Calculated properties

SOGGA predicts that rhombohedral Ba2ScBiO6 in R-3, No. 148 has an E_f of -2.5 eV/atom. MVS predicts that a (10-10) slab of hexagonal Y3CBi in P63/mmc, No. 194 (17.5-Å-thick slab) has a density of states within about 0.2 eV of the Fermi energy of 0.820 states/eV per atom. PBEsol+U gives trigonal SrCuO6I in P312, No. 149 a maximum local spin moment of 0.905 Bohr magnetons. DFT-HSE06 predicts that a neutral vacant oxygen site (next to 1 Ca, 1 In and 1 Os) in double perovskite Ca2OsInO6 (40-atom supercell) (remark: not the ground state) has a computed widest band gap in the vicinity of the Fermi level of 1.964 eV, a computed ε(lowest unoccupied) − ε(highest occupied) of 1.964 eV, a total magnetization of the cell of 12 Bohr magnetons and a maximum local spin moment of 1.696 Bohr magnetons. DFT-HSE06 predicts that a (11-20) slab of hcp Sn in P63/mmc, No. 194 (6.7-Å-thick slab) has a computed bandgap of 0.0 eV. In the lab, bulk Sn (α) shows a band gap of 0.0 eV (0 K, direct). DFT (LDA) predicts that Zr2Pd2Cu2GaAl in P-4m2 (remark: doubtful: it includes the strain energy of another functional's geometry) has an E_f of -0.6 eV/atom. DFT-r2SCAN gives a substitutional tin impurity at the silicon site in tetragonal Nb3Si2 in P4/mbm, No. 127 (substituted fraction x = 1/12) a density of states within about 0.4 eV of the Fermi energy of 0.541 states/eV per atom. DFT-r2SCAN predicts that Mn substituting for Co in CaCoSi in P4/nmm (1 in 8) has a density of states within about 0.4 eV of the Fermi energy of 0.603 states/eV per atom.